| formula | theory | total (electronic + ionic) dielectric constant | lab value |
|---|---|---|---|
| baddeleyite-type TiO₂ | r²SCAN+D3(BJ) | 26.2 | TiO2 (rutile, P42/mnm): static permittivity 100 (static) |